Computed values

Ba1 Ga2 Ge2 in I4/mmm, with the lattice vectors of BaSn2Ge2 by DFT-PBEsol -> mean distance to the nearest neighbour 2.986 Å, mean distance from the Ga site to its 4 nearest neighbours 2.789 Å
Bi2 In1 S3 Sc6 in C2/m, with the lattice vectors of Sc6InGa2S3 by DFT-r2SCAN -> mean distance to the nearest neighbour 2.619 Å, mean distance from the Bi site to its 6 nearest neighbours 2.986 Å